{"formula": "Ce4IrSeS2", "sg": "P2/m", "xc": "MACE-MPA-0 (machine-learned potential)", "wavenumber of the lowest-lying optical phonon at the Brillouin zone centre (negative if imaginary) [cm-1]": 66.83}
{"formula": "NiFe7", "sg": "P2/m", "xc": "MACE-MPA-0 (machine-learned potential)", "wavenumber of the lowest-lying optical phonon at the Brillouin zone centre (negative if imaginary) [cm-1]": 88.92}
{"formula": "In2BP2As", "sg": "Cm", "xc": "PBEsol", "wavenumber of the lowest-lying optical phonon at the Brillouin zone centre (negative if imaginary) [cm-1]": 46.52}
{"formula": "RuNbO4", "sg": "Cmmm", "xc": "PET-OMat-S (machine-learned potential)", "wavenumber of the lowest-lying optical phonon at the Brillouin zone centre (negative if imaginary) [cm-1]": -85.91}
{"formula": "Ba4PTe2Br", "sg": "I4/mmm", "xc": "PET-OMAD-S+D3(BJ) (machine-learned potential)", "wavenumber of the lowest-lying optical phonon at the Brillouin zone centre (negative if imaginary) [cm-1]": 42.04}
{"formula": "NbBaSb2", "sg": "R-3m", "xc": "PBEsol", "wavenumber of the lowest-lying optical phonon at the Brillouin zone centre (negative if imaginary) [cm-1]": 82.46}
{"formula": "Cu5Ta", "sg": "C2/m", "xc": "MACE-MPA-0 (machine-learned potential)", "wavenumber of the lowest-lying optical phonon at the Brillouin zone centre (negative if imaginary) [cm-1]": 68.09}
{"formula": "Nb2CaO6", "sg": "C2/m", "xc": "MACE-MPA-0 (machine-learned potential)", "wavenumber of the lowest-lying optical phonon at the Brillouin zone centre (negative if imaginary) [cm-1]": 123.8}
{"formula": "CdLiBN2", "sg": "I-4m2", "xc": "HSEsol", "wavenumber of the lowest-lying optical phonon at the Brillouin zone centre (negative if imaginary) [cm-1]": 160.4}
{"formula": "Ni4Ru5", "sg": "I4/mmm", "xc": "SevenNet-l3i5 (machine-learned potential)", "wavenumber of the lowest-lying optical phonon at the Brillouin zone centre (negative if imaginary) [cm-1]": 100.7}
{"formula": "FeTiO3", "sg": "R-3c", "xc": "MACE-MPA-0 (machine-learned potential)", "remark": "not the ground state; doubtful: it relaxed to a cell whose proportions differ from the given one's by over 8%", "wavenumber of the lowest-lying optical phonon at the Brillouin zone centre (negative if imaginary) [cm-1]": -319.4}
{"formula": "Cd2Zn4Mo", "sg": "I4/mmm", "xc": "PBEsol", "wavenumber of the lowest-lying optical phonon at the Brillouin zone centre (negative if imaginary) [cm-1]": 51.63}